Computed values

We ran PBEsol+DMFT on the (001) surface of iridium nickel oxide IrNiO4 (P2/c) (10.0-Å-thick slab) and found that its largest lasting moment of a d shell in the paramagnet is 0.995 μB, its largest instantaneous moment of a d shell is 1.541 μB and its mass enhancement of the quasiparticles is 3.103.
We ran DFT (PBEsol) on the (110) surface of tin germanide SnGe3 (Pmm2) (slab thickness 10.6 Å, H-passivated) and found that its electron affinity is 3.69 eV.
We ran HISS on the (010) surface of LiO3 (Imm2) (7.5 Å film) and found that its density of states within about 0.2 eV of the Fermi level is 0.139 states/eV per atom.
We ran hybrid DFT (HSE06) on a neutral vacant germanium site in Ir2Ca2GeSi (P4mm) (supercell size: 24 atoms, reference: pure elements) (remark: doubtful: it includes the strain energy of another functional's geometry) and found that its formation energy is 2.75 eV.
When the (100) surface of TiPt4 intermetallic (Imma) (7.9-Å-thick slab) is calculated with vdW-DF-cx, the density of states within about 0.2 eV of the Fermi level is 0.768 states/eV per atom.
We ran HSE06+D3 on a free-standing 2D crystal of AuHS (Aem2) (1 ML) and found that its electron affinity is 2.44 eV.
When Ba6Pd2Zn intermetallic (P-31m) is calculated with MACE-MPA-0 (machine-learned potential), the bulk modulus is 14 GPa.
When SrCa3Zn4O8 (Pm) is calculated with vdW-DF-cx (remark: doubtful: it includes the strain energy of another functional's geometry), the formation energy is -2.41 eV per atom.